DFT results

ScInGa2O6 (space group R3); PBEsol (remark: doubtful); directionally averaged hole effective mass (harmonic mean): 1.843 m_e
Y2Cu9Co3As7 (space group P-6); PBE; ΔE_f: -0.23 eV atom⁻¹
Sr2TiNbO6 (space group P4/mmm), -1% (001) biaxial strain; r2SCAN; near-Fermi-level density of states (DOS, window half-width ≈ 0.2 eV): 0.198 states/eV per atom
YScInN3 (space group Imm2); MS2 (remark: doubtful: it includes the strain energy of another functional's geometry); ΔE_f: -1.18 eV atom⁻¹